First-principles data

| Compound | Symmetry | Theory | Remark | Energy of mixing from PdCoIn4 and PdCuIn4 in the P4/mmm structure [meV/atom] |
|---|---|---|---|---|
| tetragonal Pd₂CoCuIn₈ | I4/mmm | r²SCAN+rVV10 | doubtful | -8.621 |